First-principles data

Compound  System  Theory  Remark  Result
H_i defect in amorphous In-Ga-Zn oxide, cation ratio In:Ga:Zn = 2:1:3  number of atoms: 162, sample index: 4  DD-PBE0  a learned potential made the glass; not checked against measurements  (+1/-1) CTL below the CBM (minimum-energy site for each charge, hydridic H only at -1) -0.74 eV; defect level +1/-1 below EC (positive = below the CBM), with each charge state at its minimum-energy site -0.42 eV
non-crystalline InGaZnO4  In atom (bonded to 6 O; 3.39 Å from the defect) at an O vacancy holding one H (charge +1; as H on metal; the missing O was bonded to 2 Ga and 1 Zn; nearest metals Ga at 1.8 Å, Zn at 2.0 Å, Ga at 2.8 Å, In at 2.9 Å and In at 3.4 Å)  LAK on r2SCAN geometries  such values missed their lab check, which had only other elements; a learned potential made the glass; includes a lasting rearrangement of the glass  quadrupole coupling constant C_Q of ¹¹⁵In -329 MHz